Calculated properties

crystal; symmetry; case; method; remark; result
C-type yttrium(III) oxide; -; Mo-for-Y substitution (MoY), Wyckoff 8a site, 6-fold coordinated by O, mean neighbour distance 2.28 Å; DFT-HSE06; -; "distance from the Mo atom to its nearest neighbour, O (charge +3) 1.93 Å; displacement of the Mo atom from the lattice site (charge +3) 0.00 Å; distance from the Mo atom to its nearest neighbour, O (charge +2) 2.00 Å; displacement of the Mo atom from the lattice site (charge +2) 0.00 Å; distance from the Mo atom to its nearest neighbour, O (charge +1) 2.06 Å; displacement of the Mo atom from the lattice site (charge +1) 0.00 Å"
rhombohedral PZT 50/50 (Pb2ZrTiO6); #160; Mo in an interstitial position (Mo_i); DFT-r2SCAN; this charge state isn't settled; "distance from the Mo atom to its nearest neighbour, O (charge 0) 2.15 Å; distance from the Mo atom to its nearest neighbour, O (charge -1) 2.15 Å"